DFT results

Crystal & Symmetry & System & Method & VBM depth below vacuum [eV] \\
\hline
In3AsSb2 & I-4m2 & (100) surface, 6.8 Å film & GGA-PBEsol & 4.63 \\